DFT results

DFT-PBEsol run on wurtzite AlAs [P63mc], neutral Cu interstitial, 36-atom cell finished: largest shift of a host atom = 0.073 Å
DFT-PBEsol run on Na6Cl5I [#65], neutral point defect Li(i), 24-atom supercell finished: largest shift of a host atom = 0.522 Å
DFT-PBEsol run on BaSrMgTeO6 [#216], neutral point defect Mg(i), 40-atom supercell finished: largest shift of a host atom = 0.959 Å
DFT-PBEsol run on rock-salt TaC [Fm-3m], neutral C interstitial, 32-atom cell finished: largest shift of a host atom = 0.338 Å
DFT-PBEsol run on Sc2InN3 [#164], neutral point defect F(i), 24-atom supercell finished: largest shift of a host atom = 0.283 Å
DFT-PBE run on ZrTiSi4 [#22], neutral point defect C(i), 36-atom supercell finished: largest shift of a host atom = 0.285 Å
PBE+D3(BJ) run on CdI2-type tin diselenide, neutral point defect F(i), 27-atom supercell finished: largest shift of a host atom = 1.692 Å
DFT-PBEsol run on Na2MnCl4 [Pbam], neutral Cu interstitial, 28-atom cell finished: largest shift of a host atom = 0.534 Å
DFT-PBE run on Ga5AlN6 [Cm], neutral Cu interstitial, 36-atom cell finished: largest shift of a host atom = 0.146 Å
DFT-PBE run on Gd2O3 [Ia-3], neutral O interstitial, 40-atom cell finished: largest shift of a host atom = 0.222 Å
DFT-PBE run on LaGd3O6 [Pm], neutral O vacancy (site 4 of 6), 30-atom cell finished: largest shift of a host atom = 0.084 Å
DFT-PBEsol run on CsKAg4Cl4IBr [Pm], neutral H interstitial, 24-atom cell finished: largest shift of a host atom = 1.900 Å
r²SCAN+D3(BJ) run on ZrTiS4 [#164], neutral point defect S(i), 24-atom supercell finished: largest shift of a host atom = 0.271 Å
DFT-PBE run on bcc Fe [Im-3m], neutral C interstitial, 32-atom cell finished: largest shift of a host atom = 0.345 Å
DFT (r2SCAN) run on Mg2SnSiN4 [#7], neutral point defect Mg(i), 32-atom supercell finished: largest shift of a host atom = 1.780 Å
DFT-PBE run on Mn2NiO3 [#164], neutral point defect O(i), 48-atom supercell finished: largest shift of a host atom = 1.638 Å
rev-vdW-DF2 run on 1T-platinum diselenide [#164], neutral point defect Se(i), biaxial ε_∥ = +2.4% on (0001), 27 atoms/cell finished: largest shift of a host atom = 1.461 Å
DFT-PBEsol run on δ′-niobium nitride, neutral point defect N(i), 36-atom supercell finished: largest shift of a host atom = 0.640 Å
DFT-PBE run on ScGaAlN3 [#156], neutral point defect N(i), 36-atom supercell finished: largest shift of a host atom = 0.720 Å
PBE+D3(BJ) run on zirconium ditelluride (ZrTe2) [#164], neutral point defect O(i), 27-atom supercell finished: largest shift of a host atom = 0.798 Å
DFT (r2SCAN) run on SnGe4 [#12], neutral point defect H(i), 30-atom supercell finished: largest shift of a host atom = 0.545 Å
DFT (LDA) run on TaNbCN [#160], neutral point defect B(i), 28-atom supercell finished: largest shift of a host atom = 1.438 Å
DFT-PBEsol run on NbSiC2 [#186], neutral point defect Nb(i), 32-atom supercell finished: largest shift of a host atom = 1.625 Å
DFT-PBEsol run on AlB4N3P2 [#8], neutral point defect Al(P) (4-fold site), 30-atom supercell finished: largest shift of a host atom = 0.193 Å